First-principles data

Calculations on Sr incorporated on the La sublattice (Sr_La) (next to 2 In, 2 La, 12 Ru and 4 Si) in La₂Ru₆InSi₃ (space group Pmm2) (substitution level 1/4) with PBEsol yield a density of states within about 0.4 eV of the Fermi energy of 0.817 states/eV per atom.
With r²SCAN, we obtain for LaFe₂Ir₂As₁₂ (space group C2/m) a density of states within about 0.4 eV of the Fermi energy of 0.278 states/eV per atom.